crystal & case & functional & remark & C_Q (e²qQ/h) of ⁶⁷Zn [MHz] \\
\hline
amorphous InGaZnO4 (cooled at 270 K/ps) & Zn atom (bonded to 4 O; 3.67 Å from the defect) at an O vacancy holding one H (charge -1; as H on metal; the missing O was bonded to 1 In, 1 Ga and 1 Zn; nearest metals Zn at 1.5 Å, Ga at 2.0 Å, In at 2.8 Å, In at 3.2 Å and Ga at 3.3 Å) & LAK on r2SCAN geometries & such values missed their lab check; a learned potential made the glass; it may ionize in a larger cell; metals trap two of the electrons, and in HSE06 such forms are almost never as stable as charge +1; the sign means little, as η is near 1 & 17.0 \\